DFT results

Si-I, pair made of carbon at an interstitial site and a substitutional germanium dopant (C_{i}–Ge_{Si}), charge -1, spin 1/2, about Cs symmetry, nucleus: Si with 4 Si at 2.32 to 2.36 Å, 3.69 Å from the atom with the most spin, mean of 2 alike / DD-PBE0 on HSE06 geometries (remark: the isotropic part lacks core polarization) / isotropic ²⁹Si hyperfine coupling a -18.5 MHz / axial ²⁹Si hyperfine coupling b (A∥ = a + 2b) -2.51 MHz
4H-SiC [P63mc], F on C's site next to a vacancy of C, 4H polytype, charge 0, spin 1/2, on the quasi-cubic site of C and the quasi-cubic site of C, about C1 symmetry, nucleus: Si with 4 C at 1.88 to 1.92 Å, 3.11 Å from the atom with the most spin / PBEsol on HSE06 geometries (remark: the isotropic part lacks core polarization) / isotropic ²⁹Si hyperfine coupling a -59.6 MHz / axial ²⁹Si hyperfine coupling b (A∥ = a + 2b) -1.53 MHz